PET-MAD-S 1.6 (machine-learned potential) gives Hf7TiZn2Ge2C4 (P3m1) (middle pair) a defect–defect interaction energy (negative if attractive) of -0.062 eV.
HSE06 gives Co substituting for Pt (next to 5 Al and 7 Pt) in Pt5Al3 (Pbam) (1 in 20) (remark: doubtful: it includes the strain energy of another functional's geometry) a ΔE_sub of 1.61 eV.
HSE06+D3(BJ) predicts that InGeS3 (C2/m, monoclinic) has a calculated E_gap of 1.43 eV.
r2SCAN predicts that a neutral Sb vacancy defect in Sc6IrSb2 (P31m, trigonal) (27 atoms per supercell) has a density of states within about 0.4 eV of the Fermi energy of 1.036 states/eV per atom.
r2SCAN predicts that Sc2Pd5PtSi (Cm) has a density of states within about 0.4 eV of the Fermi energy of 0.345 states/eV per atom.
HSEsol gives a (111) thin film of SrTl3 (thickness of about 8 Å, with substitution of the outermost Sr by Ba) a work function Φ of 2.86 eV.
r2SCAN gives Ba4CaAg (P4/mmm) a formation enthalpy of -0.06 eV atom⁻¹.
r2SCAN gives a neutral Zr vacancy in L12 ZrAl3 (Pm-3m) (32-atom cell) a mean radial displacement of the defect's first coordination shell (positive outward) of -0.071 Å and a max. displacement of host atoms of 0.071 Å.
HISS predicts that Ga2Se3 (C2/m) (remark: doubtful) has an electron effective mass m* of 0.18 m₀.
PET-OMat-S (machine-learned potential) predicts that a Zr substitutional on Ca in BaSrCa2Pt (P2/m, monoclinic) (1/12 substitution) has a ΔE_sub of 1.33 eV.
HSE06 gives a neutral F vacancy defect in YCuF6 (R-3, rhombohedral) (32-atom host supercell, chemical potentials taken from the elemental phases) (remark: doubtful: it includes the strain energy of another functional's geometry) a defect formation energy of 1.59 eV.
r2SCAN predicts that the (100) face of In3P2As (C2, monoclinic) (18.9 Å slab) has a surface energy per unit area of 0.69 J/m^2.